- monoclinic Mg6SSe5(010) surface in C2/m, d_slab = 5.7 Å: SCAN (remark: doubtful: it includes the strain energy of another functional's geometry) surface energy per unit area 0.93 J/m²
- Ag9Ga2Sn16 in I4mm, middle pair: AM05 density of states within about 0.4 eV of the Fermi energy 0.394 states/eV per atom
- hexagonal GOS(11-20) surface, d_slab = 3.8 Å: r²SCAN maximum site-projected spin moment 6.870 μB
- tetragonal Pd2MgAl in P4/mmm: GGA-PBEsol average volume per atom 14.7 Å3/atom
- Ba2Sr2PbTe5 in Amm2: HSE average distance between Ba and its 6 nearest neighbours 3.423 Å
- tetragonal ScTiP in P4/nmm: HSEsol calculated bandgap 0.00 eV
- Zr3Pd5 in P4/mmm: r²SCAN heat of formation -0.77 eV atom⁻¹
- Sr2CuO3 in Immm, Na substituting for Sr, 1 in 10: HSE substitution energy 2.86 eV
- skutterudite iridium triarsenide, Ni_Ir center, 1 in every 8 substituted: r²SCAN substitution energy 1.67 eV
- monoclinic Al3GaPSb3 in Pm: PET-OMat-S (machine-learned potential) average volume per atom 27.8 Å3/atom
- orthorhombic AgHS in Aem2, free-standing 2D crystal, 2-layer: rVV10 ionization potential 5.44 eV
- tetragonal Mg4Rh3Cu(100) surface in I4/mmm, d_slab = 6.6 Å: HISS density of states within about 0.2 eV of the Fermi energy 0.317 states/eV per atom
- cubic Rh7Pt in Fm-3m, Zn_Pt center, 1 in every 4 substituted: GGA-PBEsol substitution energy -0.25 eV
- triclinic Li4SnPbI8 in P-1: GGA-PBEsol heat of formation -1.10 eV atom⁻¹
- monoclinic Cu2ZnGeS4 (CZGS) in C2: GGA-PBEsol lattice parameter a 7.454 Å, unit-cell parameter b 10.48 Å, unit cell dimension c 5.271 Å, mass density 4.486 g/cm^3, mean nearest-neighbor separation 2.268 Å, average distance between Ge and its 4 nearest neighbours 2.261 Å; vs experimental value: Cu2ZnGeS4 (orthorhombic, Pmn21): density = 4.34 g/cm³ (experimental density)
- trigonal Fe2Co3Ge in P-3m1: PBEsol+DMFT largest screened d-shell local moment in the paramagnetic phase 2.556 μB, highest instantaneous on-site magnetic moment of the d electrons 2.765 μB